First-principles data

α-Ti₃AlC₂ by r2SCAN → percentage lattice strain Δa/a at 1% volume dilatation 0.31, relative change in cell parameter c (%) for a relative volume change of 1% 0.39
Li4Ca2MgSi2N6 (space group C2/m) by r2SCAN → percentage lattice strain Δa/a at 1% volume dilatation 0.48, percentage b-axis strain at 1% volumetric strain 0.24, relative change in cell parameter c (%) for a relative volume change of 1% 0.31
orthorhombic SrZrF₆ (space group #67) by r2SCAN → percentage lattice strain Δa/a at 1% volume dilatation 0.32, percentage b-axis strain at 1% volumetric strain 0.11, relative change in cell parameter c (%) for a relative volume change of 1% 0.57
CaIrO3-type MgGeO₃ by r2SCAN → percentage lattice strain Δa/a at 1% volume dilatation 0.29, percentage b-axis strain at 1% volumetric strain 0.39, relative change in cell parameter c (%) for a relative volume change of 1% 0.32
TaNi2 (space group I4/mmm) by r2SCAN → percentage lattice strain Δa/a at 1% volume dilatation 0.35, relative change in cell parameter c (%) for a relative volume change of 1% 0.31
monoclinic As₂Se₂S (space group #12) by r²SCAN+rVV10 → percentage lattice strain Δa/a at 1% volume dilatation 0.48, percentage b-axis strain at 1% volumetric strain 0.03, relative change in cell parameter c (%) for a relative volume change of 1% 0.45
wolframite-type NiWO₄ by r²SCAN+U → percentage lattice strain Δa/a at 1% volume dilatation 0.41, percentage b-axis strain at 1% volumetric strain 0.33, relative change in cell parameter c (%) for a relative volume change of 1% 0.27
Ru3Al2B2 (space group Cmmm) by r2SCAN → percentage lattice strain Δa/a at 1% volume dilatation 0.32, percentage b-axis strain at 1% volumetric strain 0.38, relative change in cell parameter c (%) for a relative volume change of 1% 0.30
TbSF (space group P4/nmm) by r2SCAN → percentage lattice strain Δa/a at 1% volume dilatation 0.32, relative change in cell parameter c (%) for a relative volume change of 1% 0.37
rhombohedral MnCr₃Se₈ (space group #166) by r²SCAN+rVV10 → percentage lattice strain Δa/a at 1% volume dilatation 0.19, relative change in cell parameter c (%) for a relative volume change of 1% 0.61
MgHg2 (space group I4/mmm) by r2SCAN → percentage lattice strain Δa/a at 1% volume dilatation 0.43, relative change in cell parameter c (%) for a relative volume change of 1% 0.14
Gd2TiO5 (space group Pnma) by r2SCAN → percentage lattice strain Δa/a at 1% volume dilatation 0.43, percentage b-axis strain at 1% volumetric strain 0.28, relative change in cell parameter c (%) for a relative volume change of 1% 0.28
Bi2O2S (space group Pnnm) by r2SCAN → percentage lattice strain Δa/a at 1% volume dilatation 0.58, percentage b-axis strain at 1% volumetric strain 0.22, relative change in cell parameter c (%) for a relative volume change of 1% 0.20
h-Fe₃O₄ (space group #63) by r²SCAN+U → percentage lattice strain Δa/a at 1% volume dilatation 0.28, percentage b-axis strain at 1% volumetric strain 0.31, relative change in cell parameter c (%) for a relative volume change of 1% 0.41
ScPtAl (space group Pnma) by r2SCAN → percentage lattice strain Δa/a at 1% volume dilatation 0.50, percentage b-axis strain at 1% volumetric strain 0.24, relative change in cell parameter c (%) for a relative volume change of 1% 0.26
tetragonal Ta (space group #113) by r2SCAN (remark: In frozen waves, with the same functional and other k-points, the mode nearest to the one at 4i cm⁻¹ lies at 11, so that frequency is doubtful) → percentage lattice strain Δa/a at 1% volume dilatation 0.34, relative change in cell parameter c (%) for a relative volume change of 1% 0.32
tetragonal TaW₇ (space group #123) by r2SCAN → percentage lattice strain Δa/a at 1% volume dilatation 0.33, relative change in cell parameter c (%) for a relative volume change of 1% 0.34
tetradymite Bi₂Te₂S by r²SCAN+rVV10 → percentage lattice strain Δa/a at 1% volume dilatation 0.15, relative change in cell parameter c (%) for a relative volume change of 1% 0.70
AgHg2GaSe4 (space group I-42m) by r²SCAN+rVV10 → percentage lattice strain Δa/a at 1% volume dilatation 0.29, relative change in cell parameter c (%) for a relative volume change of 1% 0.43
V2CAs (space group P63/mmc) by r2SCAN → percentage lattice strain Δa/a at 1% volume dilatation 0.36, relative change in cell parameter c (%) for a relative volume change of 1% 0.29
monoclinic Cu₂B₂SeS₃ (space group #5) by r2SCAN → percentage lattice strain Δa/a at 1% volume dilatation 0.33, percentage b-axis strain at 1% volumetric strain 0.35, relative change in cell parameter c (%) for a relative volume change of 1% 0.32
rhombohedral ZrTaC₂ (space group #166) by r2SCAN → percentage lattice strain Δa/a at 1% volume dilatation 0.34, relative change in cell parameter c (%) for a relative volume change of 1% 0.33
orthorhombic Sr₂BN₂F (space group #62) by r2SCAN → percentage lattice strain Δa/a at 1% volume dilatation 0.25, percentage b-axis strain at 1% volumetric strain 0.38, relative change in cell parameter c (%) for a relative volume change of 1% 0.37
CaMg2As2 (space group P-3m1) by r2SCAN → percentage lattice strain Δa/a at 1% volume dilatation 0.30, relative change in cell parameter c (%) for a relative volume change of 1% 0.40